| compound | symmetry | case | theory | remark | energy of formation [eV] |
|---|---|---|---|---|---|
| InGaP2 | R-3m | neutral In vacancy, 32-atom cell, from the pure elements | HSE06 | doubtful: it includes the strain energy of another functional's geometry | 2.82 |
| VMo₈ | I4/mmm | neutral vanadium on the Mo site (next to 8 Mo), Mo-rich environment, 27 atoms per supercell | PBEsol | - | 0.00 |
| Sr2Au3AgGa4 | P-4m2 | neutral Au vacancy (5-fold site), 30-atom cell, from the pure elements | PET-OMAD-S (machine-learned potential) | - | 1.61 |
| Pd₈InAl₂ | P1̄ | neutral Al vacancy, 33-atom supercell, elemental reference states | HSE06 | doubtful: it includes the strain energy of another functional's geometry | 3.55 |